- Ti2ZrPb3O9 (space group Cmm2): PBE+rVV10L (remark: doubtful) me* 1.14 m₀
- Zn5Hg2S6Te (space group R3m), ε_biax = +2% in the (0001) plane: hybrid DFT (HSE06) calculated min. direct gap 0.617 eV
- AgNO2 (space group Imm2), uniaxial [100] strain of +2.4%, laterally clamped: r2SCAN+D4 hole eff. mass (directional harmonic avg.) 1.684 m₀, total energy per atom referenced to zero strain 0.101 meV per atom, applied uniaxial stress (σ > 0 for tension) 0.738 GPa
- O3-CoLiO2: DFT-PBE lowest optical-branch frequency at the BZ center (negative for an imaginary mode) 223.6 cm^-1
- ZnNi2La (space group P6_3/mmc), ε_biax = -1.2% in the (0001) plane: DFT-PBEsol volume 16 A^3/atom
- SnZn2GeO6 (space group R3), ε_biax = +2% in the (0001) plane: DFT-PBE calculated min. direct gap 1.537 eV
- ScGe2SbTe5 (space group P3m1): rVV10 (remark: without LO-TO splitting) ω_max(Γ) 219 cm^-1
- B2NP (space group P-6m2): DFT (LDA) ΔEf 0.1 eV/atom